Simulation summary

Q: What does r²SCAN+rVV10 give for a short-circuited RhAl(001)/Ga0.67Sc0.33N(0001)/RhAl(001) capacitor with a wurtzite film and Rh-terminated electrodes (8 cation monolayers, ordered supercell with zigzag chains of the less abundant cation, CsCl-type RhAl strained to match the film in-plane, atomically abrupt single-domain model, layers indexed from the P-tail interface) (remark: not checked against measurements)?
A: The mean cation Bader charge in cation plane 1 is 1.68 e, the mean cation Bader charge in cation plane 2 is 1.70 e, the mean cation Bader charge in cation plane 3 is 1.70 e, the mean cation Bader charge in cation plane 4 is 1.70 e, the mean cation Bader charge in cation plane 5 is 1.70 e and the mean cation Bader charge in cation plane 6 is 1.70 e.

Q: What does r²SCAN+rVV10 give for a shorted capacitor of wurtzite Ga0.67Sc0.33N (0001) between CoAl(110) electrodes (8 cation planes thick, ordered alloy with zigzag chains of the rarer cation, CsCl-type CoAl strained to fit the film, abrupt single-domain model, planes counted from the interface that the polarization points away from) (remark: not checked against measurements; the electrode is strained by up to 6.6%)?
A: The mean cation Bader charge in cation plane 1 is 1.64 e, the mean cation Bader charge in cation plane 2 is 1.69 e, the mean cation Bader charge in cation plane 3 is 1.69 e, the mean cation Bader charge in cation plane 4 is 1.70 e, the mean cation Bader charge in cation plane 5 is 1.70 e and the mean cation Bader charge in cation plane 6 is 1.69 e.

Q: What does r²SCAN+rVV10 give for a short-circuited Ru(0001)/ZrO2(111)/Ru(0001) capacitor with a polar Pca2_1 film (6 cation planes thick, hcp Ru strained to fit the film, abrupt single-domain model, polarization counted from cubic fluorite, with 1/2 F added for each outermost cation at its top interface, polarized away from the top interface, planes counted from the interface that the polarization points away from) (remark: not checked against measurements)?
A: The mean cation Bader charge in cation plane 1 is 2.68 e, the mean cation Bader charge in cation plane 2 is 2.68 e, the mean cation Bader charge in cation plane 3 is 2.68 e, the mean cation Bader charge in cation plane 4 is 2.68 e, the mean cation Bader charge in cation plane 5 is 2.68 e and the mean cation Bader charge in cation plane 6 is 2.52 e.

Task: estimate the r²SCAN+rVV10 result for a shorted capacitor of wurtzite Al0.67Sc0.33N (0001) between Mo(110) electrodes (8 cation planes thick, ordered alloy with zigzag chains of the rarer cation, bcc Mo strained to fit the film, single domain, with 1/3 F added for each outermost cation at its top interface, polarized toward the top interface, planes counted from the interface that the polarization points away from) (remark: not checked against measurements).
Answer: mean cation Bader charge in cation plane 1 2.18 e, mean cation Bader charge in cation plane 2 2.23 e, mean cation Bader charge in cation plane 3 2.23 e, mean cation Bader charge in cation plane 4 2.22 e, mean cation Bader charge in cation plane 5 2.22 e and mean cation Bader charge in cation plane 6 2.22 e